First-principles data

When ordered Ga2.5Al0.5NSb2 (P3m1) is calculated with r2SCAN, the formation energy is 0.10 eV/atom.
When Cs2RhF6 (P-3m1) is calculated with PBEsol, the elastic constant C44 is 8.35 GPa, the largest spin moment on one atom is 0.588 μB, the Poisson's ratio (Hill average) is 0.307, the longitudinal speed of sound in a polycrystal is 2.649 km/s, the transverse speed of sound in a polycrystal is 1.398 km/s and the elastic Debye temperature is 176.6 K.
We ran SCAN on Pt4B (R-3m) (remark: doubtful: it includes the strain energy of another functional's geometry) and found that its formation energy is -0.21 eV/atom.
When HfSn2NbS8 (C2/m) is calculated with PBEsol, the volume is 22.6 Å³/atom.
We ran PBEsol on CdP2 (Pna21) and found that its hole mass (harmonic mean over directions) is 0.537 m_e.
When Ag2MgGeS4 (I-42m) is calculated with PBEsol, the formation energy is -0.40 eV/atom.
When La4ZnAg2Ga (R3m) (R3m order with 75% unlike pairs) is calculated with r2SCAN, the density is 6.893 g/cm³, the mean distance to the nearest neighbour is 3.252 Å, the lattice constant a is 5.360 Å and the lattice constant c is 52.66 Å.
When Ba2SrZr2HfO9 (P-3m1) is calculated with PBEsol, the formation energy is -3.44 eV/atom.
We ran r²SCAN-L on FePTe4 (C2/m) and found that its density of states within about 0.2 eV of the Fermi level is 0.604 states/eV per atom.
When SrCd2Cl6 (C2/m) is calculated with SevenNet-l3i5+D3(BJ) (machine-learned potential), the volume is 28.4 Å³/atom.
When NbCo3NiAg (R3m) (at 4 GPa) is calculated with r2SCAN, the net magnetic moment is 0.68 μB/atom.
We ran HSE06 on La3Ru2Pb3 (C2/m) and found that its bulk modulus is 67 GPa.
When MnFe5Ga2 (I4/mmm) is calculated with PBEsol, the density of states within about 0.2 eV of the Fermi level is 1.096 states/eV per atom, the spin polarisation near the Fermi level is 7.04 %, the largest spin moment on one atom is 2.337 μB, the magnetocrystalline anisotropy (positive for an easy axis) is -0.020 meV/atom, the magnetocrystalline anisotropy per volume (positive for an easy axis) is -0.272 MJ/m³ and the orbital moment of the most magnetic element is 0.045 μB.
When Ba7Ga3O2 (Cmmm) is calculated with r2SCAN, the formation energy is -1.12 eV/atom.
We ran r²SCAN+D3(BJ) on HfZr2S3Se3 (Cm) (+1.6% biaxial strain in the (001) plane, other dimensions held) and found that its hole mass (harmonic mean over directions) is 0.766 m_e, its energy relative to the unstrained cell is 5.743 meV/atom and its mean in-plane stress, positive in tension is 2.415 GPa.
When Mn2Pt3Ni2 (R3m) is calculated with PBEsol+DMFT, the largest lasting moment of a d shell in the paramagnet is 3.635 μB and the largest instantaneous moment of a d shell is 3.781 μB.
We ran MACE-MPA-0 (machine-learned potential) on Mo3As (Pm-3n) and found that its formation energy is 0.00 eV/atom.
When Mg3PN3 (P63/mmc) (on the lattice of Mg3BN3) is calculated with PET-OMat-S (machine-learned potential), the shear modulus (Hill average) is 40.69 GPa, the Young's modulus (Hill average) is 109.1 GPa, the elastic constant C11 is 139.0 GPa, the elastic constant C12 is 104.5 GPa, the elastic constant C13 is 81.29 GPa and the elastic constant C33 is 224.7 GPa.
We ran rMS-RPBEl on LuScSi (I4/mmm) (-3% biaxial strain in the (001) plane) and found that its density of states within about 0.2 eV of the Fermi level is 1.120 states/eV per atom, its energy relative to the unstrained cell is 25.46 meV/atom and its mean in-plane stress, positive in tension is -5.694 GPa.
We ran HSE06 on Y3ScO6 (R3) (-0.8% uniaxial strain along [0001]) and found that its mean electron effective mass is 0.61 m_e.
We ran PBEsol+DMFT on Cr3Al4 (I4/mmm) and found that its calculated band gap is 0.00 eV.
When PtCu (Cmmm) is calculated with r2SCAN, the formation energy is -0.13 eV/atom.
When C22H18N2O2S4 (P21/c) (at 2 GPa) is calculated with r²SCAN+D3(BJ) (remark: without LO-TO splitting), the highest zone-center phonon frequency is 3212 cm-1.
When HfWO5 (C2/m) (-0.5% uniaxial strain along [001]) is calculated with PET-OMAD-S (machine-learned potential), the energy relative to the unstrained cell is 0.131 meV/atom and the uniaxial stress, positive in tension is -0.554 GPa.
When TaNbW2Se6Te2 (P3m1) is calculated with HSE06, the density of states within about 0.4 eV of the Fermi level is 0.416 states/eV per atom.
When Co8NiAg (P3m1) (+3% biaxial strain in the (11-20) plane) is calculated with r2SCAN, the density of states within about 0.2 eV of the Fermi level is 0.629 states/eV per atom, the spin polarisation near the Fermi level is -59.33 % and the largest spin moment on one atom is 1.878 μB.
We ran WC on MnCoZn2 (I4/mmm) (at 6 GPa) and found that its density of states within about 0.2 eV of the Fermi level is 0.567 states/eV per atom, its mean Fermi velocity is 4.246 10⁵ m/s, its spin polarisation near the Fermi level is -37.07 % and its largest spin moment on one atom is 3.072 μB.
We ran TM on ZrTiSe2Te2 (P3m1) (at 1.5 GPa) and found that its calculated band gap is 0.00 eV.
We ran SevenNet-l3i5 (machine-learned potential) on CsInBr3 (R-3) (remark: without LO-TO splitting) and found that its highest zone-center phonon frequency is 144 cm-1.
When La9Co2Sn3 (P-3m1) is calculated with PBEsol, the volume is 28.8 Å³/atom.
When WSb2 (I4/mcm) is calculated with PET-OMAD-S (machine-learned potential), the formation energy is 0.30 eV/atom.
When Ba2CoAuN (P4/mmm) (+0.5% biaxial strain in the (001) plane) is calculated with vdW-DF-cx, the calculated band gap is 0.00 eV.